Calculated properties

* tetragonal MgGa2GeN4 (I-42m), Ni_i: the study of a defect (r²SCAN, against HSE06's band edges) defect formation energy at mid-gap under the most favorable growth conditions 4.54 eV, energy to form the interstitial from its elemental reservoir at a mid-gap Fermi level 3.89 eV
* rhombohedral Sr2Pd3In (R-3m): r²SCAN+rVV10 G 30 GPa, Young modulus 81 GPa
* orthorhombic Sr2Ga6O11 (Pnnm), (010) slab: DFT (r2SCAN) E_surf 1.29 J/m2
* tetragonal Ta3NbSe2 (P4mm): r²SCAN+rVV10 G 51 GPa, Young modulus 128 GPa
* trigonal CaPtTeO6 (P312): DFT (r2SCAN) atomic volume 13.1 Å^3/atom
* tetragonal Sc5Se4 (I4/m), no spin: r²SCAN+rVV10 atomic volume 21.3 Å^3/atom
* Ti2MnCo5B2 (P4/mbm): DFT (r2SCAN) atomic volume 10.5 Å^3/atom
* tetragonal HfZrC2 (P4/mmm), (110) slab: r²SCAN+rVV10 vacuum work function 4.22 eV
* orthorhombic Zn4Si2O7(OH)2·H2O (Imm2): hybrid DFT (HSE06) computed band-gap energy 5.23 eV
* monoclinic ZrTiMn4 (C2/m): DFT (r2SCAN) total magnetic moment per atom 0.00 Bohr magnetons per atom
* orthorhombic Sr4GaSb (Pnma), (101) slab: r²SCAN+rVV10 (remark: perhaps lowered by a distortion) E_surf 0.65 J/m2
* orthorhombic UFe2Al10 (Cmcm): DFT (r2SCAN) (remark: the magnetic order is undecided) maximum local moment m_max 2.36 μ_B, volume magnetization μ_0M 0.00 T, spin polarization ratio at the Fermi energy (absolute value) 0.00 %